wurtzite GaN [P6$_{3}$mc, No. 186], mercury-for-gallium substitution, 0 charge state, S = 1/2, symmetry close to Cs by DFT-HSE06 → summed spin population Σρ(Ga) -0.01 electrons, summed spin population Σρ(Hg) 0.08 electrons, summed spin population Σρ(N) 0.94 electrons